Calculated properties

formula & space group & case & functional & surface energy per unit area [J/m2] \\
\hline
WMoO6 & P21/c & (001) surface & r2SCAN & 0.35 \\
Ba$_{23}$HfN$_8$F$_{24}$(010) & No. 8 & - & r2SCAN & 0.98 \\
ZrRhGe(110) & No. 216 & - & r2SCAN & 1.53 \\
La$_2$Ru(107) & No. 139 & - & r²SCAN+rVV10 & 0.81 \\